DFT results

When TmPt9Bi2 (P-3m1) is calculated with r2SCAN meta-GGA, the heat of formation is -0.38 eV per atom.
We ran HSEsol on NaCd26Se26At (R3m) and found that its heat of formation is -0.72 eV per atom.
When GdIn15Ge8Te48 (P1) is calculated with r2SCAN+rVV10, the heat of formation is -0.24 eV per atom.
When L10 NiPt (P4/mmm) is calculated with OFR2, the heat of formation is -0.10 eV per atom. Experiment gives Pt0.5Ni0.5 (alloy, Fm-3m) a formation enthalpy of -9.264 kJ/mol (298 K, solid solution, from solid Pt and Ni).